- reaction MeCpH* → (MeCp)* + H* on Ir(111), MeCpH: 1-methylcyclopentadiene: harmonic transition-state theory on RPBE//rev-vdW-DF2 log10(k$_{1}$/s⁻¹), forward step, T = 200 °C 7.2, log10(k$_{1}$/s⁻¹), forward step, T = 300 °C 8.2, log10(k$_{1}$/s⁻¹), forward step, T = 400 °C 9.0, log10 of the reverse rate coefficient in s⁻¹ per surface site at 300 °C, for unit coverages of the reacting species 4.8, base-10 logarithm of the reactive sticking coefficient at 300 °C -4.4
- CH$_{2}$CCHCCH* → CH$_{2}$CCHC* + CH* on Ni/Si-terminated NiSi(111): harmonic transition-state theory on rev-vdW-DF2 (remark: this method missed its lab check on barriers; the saddle has no imaginary mode on a rigid slab; a much lower path may exist) log10(k$_{1}$/s⁻¹), forward step, T = 200 °C -8.4, log10(k$_{1}$/s⁻¹), forward step, T = 300 °C -4.8, log10(k$_{1}$/s⁻¹), forward step, T = 400 °C -2.2, log10 of the reverse rate coefficient in s⁻¹ per surface site at 300 °C, for unit coverages of the reacting species -0.5, base-10 logarithm of the reactive sticking coefficient at 300 °C 0.0
- H-elimination step cyclo[CCCH$_{2}$CH$_{2}$CCHCHCH$_{2}$]* → cyclo[CCCH$_{2}$CHCCHCHCH$_{2}$]* + H* on an Rh(211) slab: harmonic transition-state theory on r2SCAN+rVV10//rev-vdW-DF2 (remark: the same calculation in rev-vdW-DF2 missed its lab check on barriers; the slab's lower magnetic state isn't used) log10(k$_{1}$/s⁻¹), forward step, T = 200 °C 7.5, log10(k$_{1}$/s⁻¹), forward step, T = 300 °C 8.5, log10(k$_{1}$/s⁻¹), forward step, T = 400 °C 9.2, log10 of the reverse rate coefficient in s⁻¹ per surface site at 300 °C, for unit coverages of the reacting species 5.4
- the reaction CH2NH* → CHNH* + H* on Si-terminated TaSi2(10-12): harmonic transition-state theory on r2SCAN+rVV10//rev-vdW-DF2 (remark: the same calculation in rev-vdW-DF2 missed its lab check on barriers; the surface itself rearranges) log10(k$_{1}$/s⁻¹), forward step, T = 200 °C 5.2, log10(k$_{1}$/s⁻¹), forward step, T = 300 °C 6.5, log10(k$_{1}$/s⁻¹), forward step, T = 400 °C 7.5
- TiCl$_{2}$* + H* -> TiCl* + HCl* on N/Ti-terminated TiN (100): harmonic transition-state theory on r2SCAN+rVV10//rev-vdW-DF2 (remark: the same calculation in rev-vdW-DF2 missed its lab check on barriers; the saddle is only one stage's, and another may be higher; freeing the products takes more than this barrier; DFT didn't follow the whole path; a reactant or product has no intact minimum) log10 of the forward rate constant in site⁻¹ s⁻¹ at 200 °C and unit coverages -17.5, log10 of the forward rate constant in site⁻¹ s⁻¹ at 300 °C and unit coverages -11.9, log10 of the forward rate constant in site⁻¹ s⁻¹ at 400 °C and unit coverages -7.9
- Mo(NH)I* → Mo(NH)* + I* on the Mo/N-terminated β-Mo$_{2}$N(001) surface: harmonic transition-state theory on rev-vdW-DF2 (remark: this method missed its lab check on barriers; the program warned about an electronic state) log10(k$_{1}$/s⁻¹), forward step, T = 200 °C 8.4, log10(k$_{1}$/s⁻¹), forward step, T = 300 °C 9.1, log10(k$_{1}$/s⁻¹), forward step, T = 400 °C 9.7, log10 of the reverse rate coefficient in s⁻¹ per surface site at 300 °C, for unit coverages of the reacting species 11.0
- reaction AlH3(N(CH3)3)* → AlH3* + N(CH3)3* on Mo(110) precovered with 10.7 F per nm², 1.12 nm² cell: harmonic transition-state theory on RPBE//rev-vdW-DF2 (remark: the layer rearranges into a higher form than its reference, and a lower one may exist; an adsorbed state may be short-lived; it may split as it lands; the layer has a lower arrangement that the search missed; the barrier may be too high, as the path starts above the reactants' lowest state; only an estimate, as no saddle converged; may be too fast, as any rise to the separated fragments isn't counted) log10(k$_{1}$/s⁻¹), forward step, T = 200 °C -5.5, log10(k$_{1}$/s⁻¹), forward step, T = 300 °C -2.2, log10(k$_{1}$/s⁻¹), forward step, T = 400 °C 0.1
- the reaction Al(CH3CH(CH2)CH3)2Br* → Al(CH3CH(CH2)CH3)2* + Br* on Al/Sc-terminated Al3Sc(111): harmonic transition-state theory on RPBE//rev-vdW-DF2 (remark: no saddle, as the path falls straight to the products) log10(k$_{1}$/s⁻¹), forward step, T = 200 °C 12.8, log10(k$_{1}$/s⁻¹), forward step, T = 300 °C 12.8, log10(k$_{1}$/s⁻¹), forward step, T = 400 °C 12.8, log10 of the reverse rate coefficient in s⁻¹ per surface site at 300 °C, for unit coverages of the reacting species 10.1, base-10 logarithm of the reactive sticking coefficient at 300 °C -3.8